| formula | space group | case | theory | remark | result |
|---|---|---|---|---|---|
| Al8SbAs7 | F-43m | substitutional calcium impurity at the aluminum site (CaAl), ordered-alloy host, Wyckoff position 16e, coordinated by 4 As atoms (mean bond length 2.48 Å), elemental reservoirs | HSE06 | not checked against measurements | formation energy with Fermi level in mid gap 0.31 eV; most stable charge with Fermi level in mid gap -1 e; formation energy with Fermi level at valence band top (charge 0) 1.02 eV; formation energy with Fermi level at valence band top (charge -1) 1.14 eV |
| sphalerite (zinc sulphide) | - | substitutional aluminum impurity at the zinc site (AlZn), using elemental reference phases for the atomic chemical potentials | r²SCAN with HSE06 band edges | not checked against measurements | formation energy with Fermi level in mid gap -0.58 eV; most stable charge with Fermi level in mid gap 1 e |
| InAlP2 | P-4m2 | Zn on Al's site, with the pure elements as reservoirs | rev-vdW-DF2 with HSE06 band edges | not checked against measurements | formation energy with Fermi level in mid gap 0.82 eV; most stable charge with Fermi level in mid gap -1 e |
| rhombohedral bismuth(III) selenide | - | substitutional indium impurity at the bismuth site (InBi), using elemental reference phases for the atomic chemical potentials | HSE06 | not checked against measurements | formation energy with Fermi level in mid gap -0.47 eV; most stable charge with Fermi level in mid gap 0.00 e; formation energy with Fermi level at valence band top (charge 0) -0.47 eV |
| BiSbTe3 | P2/m | Ga on Bi's site, an ordered alloy, with the pure elements as reservoirs | rev-vdW-DF2 with HSE06 band edges | an unsure finite-size correction; not checked against measurements | formation energy with Fermi level in mid gap 0.32 eV; most stable charge with Fermi level in mid gap 0.00 e |
| Ga7AlAs8 | F-43m | Nb on Ga's site, an ordered alloy, on the 4a site with 4 As neighbours at a mean 2.46 Å, with the pure elements as reservoirs | r²SCAN with HSE06 band edges | not checked against measurements | formation energy with Fermi level in mid gap 1.68 eV; most stable charge with Fermi level in mid gap 0.00 e |
| HZO | P-1 | interstitial argon atom (Ar(i)), atomically ordered alloy, each species in equilibrium with its pure elemental phase | r²SCAN with HSE06 band edges | a lower state may be missing; not checked against measurements | formation energy with Fermi level in mid gap 6.54 eV; most stable charge with Fermi level in mid gap 0.00 e |
| Ga3AlP4 | P-43m | interstitial Cr, an ordered alloy, with the pure elements as reservoirs | rev-vdW-DF2 with HSE06 band edges | a lower state may be missing; not checked against measurements | formation energy with Fermi level in mid gap 2.38 eV; most stable charge with Fermi level in mid gap 1 e |